First-principles data

PBEsol run on RhAgF6 in R-3, Pb substituting for Ag, 1 in 4 finished: substitution energy = -3.62 eV
optB88-vdW run on Ga8P2As3Sb3 in No. 6, tin at the gallium position (Sn_{Ga}) (site 1 of 8), 1 in 16 (remark: doubtful: it includes the strain energy of another functional's geometry) finished: substitution energy = 0.90 eV
HSE06+D3(BJ) run on ScIBr in No. 11, sulfur at the bromine position (S_{Br}), 1 in 8 (remark: doubtful: the cells may differ in a second way, such as a distortion that only some of them made, so their differences needn't come from the stated change) finished: substitution energy = -1.33 eV
PBEsol run on hafnium telluride (Hf5Te4) in No. 87, barium at the hafnium position (Ba_{Hf}) (12-fold site), 1 in 15 finished: substitution energy = 2.83 eV
LDA run on magnesium bismuth oxide (MgBi4O8) in No. 1, selenium at the bismuth position (Se_{Bi}) (site 3 of 4), 1 in 8 (remark: doubtful: it includes the strain energy of another functional's geometry) finished: substitution energy = 0.74 eV
r2SCAN run on In5P2As3 in No. 22, tin at the arsenic position (Sn_{As}) (site 2 of 2), 1 in 9 finished: substitution energy = 1.74 eV
r2SCAN run on Zn3SbI3 in No. 6, bismuth at the antimony position (Bi_{Sb}), 1 in 4 finished: substitution energy = 0.58 eV
PBEsol run on beta-AuTi3, copper at the titanium position (Cu_{Ti}), 1 in 24 finished: substitution energy = 1.00 eV
AM05 run on gold thallium antimonide (AuTlSb) in No. 33, silver at the thallium position (Ag_{Tl}) (site 2 of 2), 1 in 8 (remark: doubtful: it includes the strain energy of another functional's geometry) finished: substitution energy = 0.86 eV
PBEsol run on zinc molybdenum oxide (Zn3Mo2O9) in No. 11, bismuth at the molybdenum position (Bi_{Mo}) (site 2 of 2), 1 in 4 finished: substitution energy = 7.44 eV
HSE06+D3(BJ) run on TaSe2 (tantalum(IV) selenide) in No. 187, arsenic at the selenium position (As_{Se}) (site 3 of 4), 1 in 24 (remark: doubtful: it includes the strain energy of another functional's geometry) finished: substitution energy = 1.67 eV
r²SCAN+D4 run on moganite (silicon dioxide), ytterbium at the silicon position (Yb_{Si}) (site 2 of 2), 1 in 12 (remark: doubtful: it includes the strain energy of another functional's geometry) finished: substitution energy = 3.43 eV